First-principles data

With harmonic transition-state theory on RPBE//rev-vdW-DF2, we obtain for the reaction MoO2Cl2* → MoO2Cl* + Cl* on Si-terminated tetragonal MoSi2(112) precovered with 6.5 CH3 per nm² (1.24 nm² cell) (remark: the layer has a lower arrangement that the search missed; the surface itself rearranges; the layer rearranges into a higher form than its reference, and a lower one may exist; may include a further rebuilding of the surface; may be too fast, as any rise to the separated fragments isn't counted) a log10 of the unblocked reaction probability per gas-surface encounter at 300 °C (no blocking by the layer) of -8.0. Calculations on Si2Cl6* → SiCl2SiCl3* + Cl* on the Ni-terminated (100) surface of δ-Ni2Si (b < a < c setting) with 1.9 CH2CHCH2/nm² preadsorbed (cell cross-section 1.05 nm^2) with harmonic transition-state theory on r²SCAN+rVV10//rev-vdW-DF2 (remark: the same calculation in rev-vdW-DF2 missed its lab check on clean surfaces' barriers; any barrier to entering the layer is left out; the saddle is mainly another motion than the bond's breaking; may be too fast, as any rise to the separated fragments isn't counted) yield a log10 of the unblocked reaction probability per gas-surface encounter at 300 °C (no blocking by the layer) of 0.0. Calculations on the reaction O2* → 2 O* on Ru(10-15) precovered with 1.2 dmpd per nm² (1.69 nm² cell, dmpd: 2,4-dimethylpentadienyl) with harmonic transition-state theory on r²SCAN+rVV10//rev-vdW-DF2 (remark: the same calculation in rev-vdW-DF2 missed its lab check on clean surfaces' barriers; any barrier to entering the layer is left out) yield a log10 of the unblocked reaction probability per gas-surface encounter at 300 °C (no blocking by the layer) of 0.0. Calculations on the reaction (CH3)2NNH2* → N(CH3)2* + NH2* on Ir(111) precovered with 1.9 hfac per nm² (1.61 nm² cell, hfac: hexafluoroacetylacetonate) with harmonic transition-state theory on optB88-vdW//rev-vdW-DF2 (remark: the same calculation in rev-vdW-DF2 missed its lab check on clean surfaces' barriers; any barrier to entering the layer is left out; may be too fast, as any rise to the separated fragments isn't counted) yield a log10 of the unblocked reaction probability per gas-surface encounter at 300 °C (no blocking by the layer) of 0.0. With harmonic transition-state theory on optB88-vdW//rev-vdW-DF2, we obtain for SiHCl3* → SiHCl2* + Cl* on C54-TiSi2(111), Si-terminated, 10.3 Cl nm⁻² precoverage (cell cross-section 1.36 nm^2) (remark: the same calculation in rev-vdW-DF2 missed its lab check on clean surfaces' barriers; the layer has a lower arrangement that the search missed; the surface itself rearranges; counts from the reactant's rearranged layer; the top may be too high, as its layer is in a higher form than the reactant's; may include a further rebuilding of the surface) a log10 of the unblocked reaction probability per gas-surface encounter at 300 °C (no blocking by the layer) of -20.3. With harmonic transition-state theory on r²SCAN+rVV10//rev-vdW-DF2, we obtain for the RuCl2(CO)3* → RuCl(CO)3* + Cl* step on CsCl-type RuSi(110) with Ru/Si termination and a N(CH3)2 precoverage of 3.1 nm⁻² (cell cross-section 0.97 nm^2) (remark: the same calculation in rev-vdW-DF2 missed its lab check on clean surfaces' barriers; the barrier may be too high, as the path starts above the reactants' lowest state; the surface itself rearranges; may be too fast, as any rise to the separated fragments isn't counted) a log10 of the unblocked reaction probability per gas-surface encounter at 300 °C (no blocking by the layer) of 0.0. Calculations on the reaction Rh(CH2CHCH2)3* → Rh(CH2CHCH2)2(CH2CHCH)* + H* on Rh(111) precovered with 1.9 CH2CHCH2 per nm² (1.57 nm² cell) with harmonic transition-state theory on RPBE//rev-vdW-DF2 (remark: the barrier may be far too high, as the path may not begin at the reactant's lowest pose; any barrier to entering the layer is left out; may be too fast, as any rise to the separated fragments isn't counted) yield a log10 of the unblocked reaction probability per gas-surface encounter at 300 °C (no blocking by the layer) of -15.2. Calculations on the reaction Ni(dmap)2* → Ni(CH3N(CH3)CH2C(CH3)O)(dmap)* + H* on Ni/Si-terminated NiSi(111) precovered with 2.6 N(CH3)2 per nm² (1.54 nm² cell, dmap: 1-dimethylamino-2-propoxide) with harmonic transition-state theory on RPBE//rev-vdW-DF2 (remark: the layer rearranges into a higher form than its reference, and a lower one may exist; a lower path, on which other bonds change too, may exist; any barrier to entering the layer is left out; may be too fast, as any rise to the separated fragments isn't counted) yield a log10 of the unblocked reaction probability per gas-surface encounter at 300 °C (no blocking by the layer) of -29.9. Calculations on the reaction WO2* → WO* + O* on Si-terminated tetragonal WSi2(112) precovered with 12.1 O per nm² (1.24 nm² cell) with harmonic transition-state theory on RPBE//rev-vdW-DF2 (remark: the surface itself rearranges; the layer rearranges into a higher form than its reference, and a lower one may exist; may include a further rebuilding of the surface; any barrier to entering the layer is left out; no saddle, and the path may rise further) yield a log10 of the unblocked reaction probability per gas-surface encounter at 300 °C (no blocking by the layer) of 0.0. Calculations on CH3CH(CH3)OH* → CH3CH(CH2)OH* + H* on Mo(110) already carrying 4.5 × 10¹⁴ N(CH3)2/cm² (cell cross-section 1.12 nm^2) with harmonic transition-state theory on RPBE//rev-vdW-DF2 (remark: the layer rearranges into a higher form than its reference, and a lower one may exist; may be too fast, as any rise to the separated fragments isn't counted) yield a log10 of the unblocked reaction probability per gas-surface encounter at 300 °C (no blocking by the layer) of -26.5. With harmonic transition-state theory on r²SCAN+rVV10//rev-vdW-DF2, we obtain for the reaction Ru(acac)2(CO)2* → Ru(acac)(CO)2* + acac* on Al-terminated RuAl(100) precovered with 4.3 C2H5 per nm² (1.61 nm² cell, acac: acetylacetonate) (remark: the same calculation in rev-vdW-DF2 missed its lab check on clean surfaces' barriers; any barrier to entering the layer is left out; only an estimate, as no saddle converged; may be too fast, as any rise to the separated fragments isn't counted) a log10 of the unblocked reaction probability per gas-surface encounter at 300 °C (no blocking by the layer) of 0.0. Calculations on the reaction H2* → 2 H* on Si-terminated PtSi(011) (axes b < a < c) precovered with 11.4 F per nm² (1.58 nm² cell) with harmonic transition-state theory on optB88-vdW//rev-vdW-DF2 (remark: the same calculation in rev-vdW-DF2 missed its lab check on clean surfaces' barriers; the layer has a lower arrangement that the search missed; the surface itself rearranges; counts from the reactant's rearranged layer; the search may have missed a lower arrangement of the layer; may include a further rebuilding of the surface; the layer is metastable) yield a log10 of the unblocked reaction probability per gas-surface encounter at 300 °C (no blocking by the layer) of -14.7. Calculations on AlCl3* → AlCl2* + Cl* on F-precovered, Al-terminated Al3Ta(110) (15.1 F/nm²) (cell cross-section 1.4 nm^2) with harmonic transition-state theory on RPBE//rev-vdW-DF2 (remark: the surface itself rearranges; counts from the reactant's rearranged layer; the search may have missed a lower arrangement of the layer; may include a further rebuilding of the surface; any barrier to entering the layer is left out; may be too fast, as any rise to the separated fragments isn't counted) yield a log10 of the unblocked reaction probability per gas-surface encounter at 300 °C (no blocking by the layer) of -1.7. Calculations on the reaction SiH4* → SiH3* + H* on Co/Si-terminated CoSi(100) precovered with 2.6 acac per nm² (1.56 nm² cell, acac: acetylacetonate) with harmonic transition-state theory on rev-vdW-DF2 (remark: this method missed its lab check on clean surfaces' barriers; the barrier may be too high, as the path starts above the reactants' lowest state; any barrier to entering the layer is left out) yield a log10 of the unblocked reaction probability per gas-surface encounter at 300 °C (no blocking by the layer) of -0.1. Calculations on the reaction Ni(EtCp)2* → Ni(cyclo[C(CHCH3)CHCHCHCH])(EtCp)* + H* on Al/Ni-terminated NiAl(110) precovered with 1.8 CH3CH(CH2)CH3 per nm² (1.64 nm² cell) with harmonic transition-state theory on r²SCAN+rVV10//rev-vdW-DF2 (remark: the same calculation in rev-vdW-DF2 missed its lab check on clean surfaces' barriers; any barrier to entering the layer is left out; may be too fast, as any rise to the separated fragments isn't counted) yield a log10 of the unblocked reaction probability per gas-surface encounter at 300 °C (no blocking by the layer) of -6.6. With harmonic transition-state theory on RPBE//rev-vdW-DF2, we obtain for the reaction Sc(MeCp)3* → Sc(MeCp)2* + (MeCp)* on Al/Sc-terminated Al3Sc(111) precovered with 6.9 H per nm² (cell cross-section 2.03 nm^2) (remark: the barrier may be too high, as the path starts above the reactants' lowest state; the surface itself rearranges; the search may have missed a lower arrangement of the layer; any barrier to entering the layer is left out; no saddle was found on the path; may be too fast, as any rise to the separated fragments isn't counted) a log10 of the unblocked reaction probability per gas-surface encounter at 300 °C (no blocking by the layer) of -13.9.